4H-SiC [P63mc], interstitial N next to interstitial N, in its lowest form at each charge
functional: hybrid DFT (HSE06)
remark: it may have changed its form; not checked against measurements
formation enthalpy change of the defect in charge state 0 with +2% equibiaxial strain in the (001) plane: -1034 meV